Compound & Symmetry & Method & Formation energy from the elements [eV/atom] \\
\hline
Y3IrGa3Ge2 & P-62m & DFT (r2SCAN) & -0.90 \\